Calculated properties

O9 Ti1 V3 (Cc) was studied in r²SCAN+U, where its electron effective mass me* at 16° from the (001) normal equals 1.1 m₀, its me* (16° from [100]) equals 1.2 m₀ and its electron effective mass along the b axis equals 1.4 m₀.
Within r²SCAN, Sc2MnGe2 (P4/mbm) is found to have an EFG Vzz (Sc) of 0.73 ×10²¹ V/m², a ηQ(Sc) of 0.62, an absolute value of eQV_zz/h at the scandium nucleus of 3.89 MHz, a highest pure quadrupole resonance frequency of scandium of 0.800 MHz, an EFG Vzz (Mn) of 3.53 ×10²¹ V/m² and a ηQ(Mn) of 0.00.
Au1 Ge5 Te4 (Cm) was studied in r²SCAN+rVV10, where its N_5d(EF) of Au in states/(eV·Au atom) equals 0.075, its N_4s(EF) of Ge in states/(eV·Ge atom) equals 0.033, its N_4p(EF) of Ge in states/(eV·Ge atom) equals 0.28, its N_5s(EF) of Te in states/(eV·Te atom) equals 0.012 and its N_5p(EF) of Te in states/(eV·Te atom) equals 0.10.
Ge1 Mg1 Mn1 (P4/nmm) was studied in r²SCAN, where its ε1 at 633 nm equals 13 and its imaginary part of the relative permittivity at 633 nm equals 20.
Within r²SCAN, B2 P1 V5 (I4/mcm) is found to have an occupation n_3d per V atom of 4.0, a V 3d-band center vs. EF (occupied states) of -2.25 eV, an occupation n_2p per B atom of 2.7, a B 2p-band center vs. EF (occupied states) of -3.84 eV, an occupation n_3p per P atom of 3.7 and a P 3p-band center vs. EF (occupied states) of -5.17 eV.
Cs1 Ge1 P1 (P63mc) was studied in r²SCAN+rVV10 shifted to the HSE06 gap, where its no(589 nm) equals 3.70 and its refractive index n in the crystallographic c direction at λ = 589 nm equals 3.17.
As1 Cu1 O5 Zn1 (Pnnm) was studied in r²SCAN, where its CBM effective mass equals 7.40 m₀.
Within r²SCAN, Ca1 La2 O6 Ti1 (P21/c) is found to have an elastic constant C44 of 81.0 GPa, an elastic constant C55 of 70.3 GPa, an elastic constant C66 of 75.2 GPa, an elastic constant C15 of 0.4 GPa, an elastic constant C25 of 15.5 GPa and an elastic constant C35 of -20.5 GPa.